Computed values

bare, unpassivated (-111) surface of the monoclinic polymorph of HfO₂, F atom (bonded to Xe, and to Hf of the surface) of intact adsorbed XeF2, coverage 0.76 × 10¹⁴ cm⁻² by r2SCAN ΔSCF on r2SCAN+rVV10 geometries (remark: not checked against measurements; at best metastable, as a reacted form is lower; less sure, as electrons probably drifted into a level that the hole pulls down) -> F 1s core-level shift (CLS) from the line of F bound to Xe in gas-phase XeF₂ -0.46 eV, screening contribution to the F 1s binding energy shift with respect to F bound to Xe in gaseous XeF₂ -1.84 eV
bare MgO(100), F atom (bonded to 3 Mg of the surface) of reacted XeF2 (split into Xe (with no bond to the surface) and 2 × F (on Mg)), coverage 0.71 per nm² by HSE06 ΔSCF on r2SCAN+rVV10 geometries (remark: not checked against measurements; other products may be lower) -> F 1s core-level shift (CLS) from the line of F bound to Xe in gas-phase XeF₂ -1.99 eV
pristine Al(111), F atom (bonded to C; F-C 1.34 Å; one of 2 alike) of intact adsorbed hexafluorobutadiene, coverage 0.91 × 10¹⁴ cm⁻² by RPBE ΔSCF on r2SCAN+rVV10 geometries (remark: not checked against measurements; at best metastable, as a reacted form is lower) -> E_B(F 1s) plus adsorbate-free surface work function, minus E_B of F bonded to C in gaseous C₄F₆ (F–C 1.35 Å) -2.74 eV
hydroxylated (0001) slab of wurtzite ZnO (bridging OH: 5.6 nm⁻²), F atom (bonded to B, and to Zn of the surface; one of 2 alike) of intact adsorbed BF3, coverage 0.92 × 10¹⁴ cm⁻² by HSE06 ΔSCF on r2SCAN+rVV10 geometries (remark: not checked against measurements; the slab has an unscreened polarization field; a bond of the surface opens) -> F 1s core-level shift (CLS) from the line of F bound to B in gas-phase BF₃ -5.53 eV
H/Ge(100)-(2×1) (1 ML, one H per dimer atom), F atom (bonded to Ge of the surface; F-surface Ge 1.80 Å) of reacted XeF2 (split into Xe (with no bond to the surface) and 2 × F (on Ge)), coverage 0.78 × 10¹⁴ cm⁻² by PBEsol ΔSCF on r2SCAN+rVV10 geometries (remark: not checked against measurements; other products may be lower) -> F 1s core-level shift (CLS) from the line of F bound to Xe in gas-phase XeF₂ -2.87 eV
bare GaN(10-10), F atom (bonded to W; F-W 1.95 Å; one of 2 alike) of intact adsorbed WF6, coverage 1.01 per nm² by PBEsol ΔSCF on r2SCAN+rVV10 geometries (remark: not checked against measurements; partly dissociated, with a bond stretched by over 18%; less sure, as electrons probably drifted into a level that the hole pulls down) -> F 1s core-level shift (CLS) from the line of F bound to W in gas-phase WF₆ -3.57 eV
clean RuAl(110), F atom (bonded to Al and 2 Ru of the surface) of reacted SF4 (split into FS (on Ru), F (on Al) and 2 × F (on Al and Ru)), coverage 1.00 × 10¹⁴ cm⁻² by RPBE ΔSCF on r2SCAN+rVV10 geometries (remark: not checked against measurements; other products may be lower) -> ΔE_B(F 1s) + Φ(adsorbate-free surface), relative to the average over 4 F bonded to S in gaseous SF₄ -4.95 eV
alpha-Al₂O₃, fluorine-zinc pair (FO–ZnAl), charge -2, atom: F with 3 Al at 1.77 to 2.29 Å, 3 O at 2.16 to 2.29 Å and 1 Zn at 2.17 Å, part of the defect by PBEsol ΔSCF on r2SCAN geometries (remark: such values missed their lab check, which had only other elements) -> F 1s binding energy minus that of fluorine substituting for oxygen in charge state +1 -4.34 eV
clean NiAl(110), F atom (bonded to Al of the surface; one of 2 alike) of reacted ClF3 (split into Cl (on Al and Ni) and 3 × F (on Al)), coverage 1.08 × 10¹⁴ cm⁻² by r2SCAN ΔSCF on r2SCAN+rVV10 geometries (remark: not checked against measurements; other products may be lower) -> ΔE_B(F 1s) + Φ(adsorbate-free surface), relative to the average over 3 F bonded to Cl in gaseous ClF₃ -5.06 eV, initial-state part of the F 1s shift (relative to F bonded to Cl in gaseous ClF3, a mean over 3 such atoms, after adding the adsorbate-free surface's work function) -2.96 eV, final-state (screening) part of the F 1s shift (relative to F bonded to Cl in gaseous ClF3, a mean over 3 such atoms, after adding the adsorbate-free surface's work function) -2.10 eV
Ru(0001), with a quarter layer of O in hcp hollows (2×2), F atom (in C4F5; bonded to C, and to Ru of the surface) of reacted hexafluorobutadiene (split into F (on Ru) and C4F5 (on O and Ru)), coverage 0.99 per nm² by PBEsol ΔSCF on r2SCAN+rVV10 geometries (remark: not checked against measurements; other products may be lower) -> E_B(F 1s) plus adsorbate-free surface work function, minus E_B of F bonded to C in gaseous C₄F₆ (F–C 1.31 Å) -4.02 eV
hydroxylated hexagonal La2O3(0001), with 10.0 OH per nm², F atom (bonded to Mo; accepting an H bond from O; one of 4 alike) of intact adsorbed MoF6, coverage 0.83 per nm² by HSE06 ΔSCF on r2SCAN+rVV10 geometries (remark: not checked against measurements; one of several forms of this termination; the surface is metastable, as it has a lower form; a bond of the surface opens; a little less sure, as it converged slowly) -> F 1s core-level shift (CLS) from the line of F bound to Mo in gas-phase MoF₆ -4.57 eV
pristine Ir(111), F atom (bonded to Ta, and to Ir of the surface; one of 2 alike) of intact adsorbed TaF5, coverage 0.98 × 10¹⁴ cm⁻² by PBEsol ΔSCF on r2SCAN+rVV10 geometries (remark: not checked against measurements) -> ΔE_B(F 1s) + Φ(adsorbate-free surface), relative to the average over 5 F bonded to Ta in gaseous TaF₅ -3.42 eV